Calculated properties

1. KErTe2 [R-3m]: r2SCAN ΔEf -1.65 eV atom⁻¹